First-principles data

* MoOCl4 on O-precovered Mo(110) (6.2 O/nm²), slab area 1.12 × 10⁻¹⁴ cm² per cell: optB88-vdW//rev-vdW-DF2 (remark: the same calculation in rev-vdW-DF2 missed its lab check on clean surfaces; an adsorbed state may be short-lived; it may split as it lands) adsorption energy (negative if bound) -4.85 eV, change in adsorption energy from the clean surface (positive if weaker) 1.13 eV
* Si occupying Sc sites at the coincidence-lattice interface of Al3Sc(111) against N-terminated TiN(111), most energetically favourable site, 1 impurity atom per 0.87 nm², cell matching 1:4, misorientation 0°, strain on TiN -3.4%/-3.4%: r²SCAN (remark: an idealized interface, with no sites tried inside the TiN) shortest Si-Al distance from the solute 2.59 Å, shortest Si-N distance from the solute 3.50 Å, Bader charge of the Si solute -1.67 e, Voronoi volume of the Si solute 16.3 Å³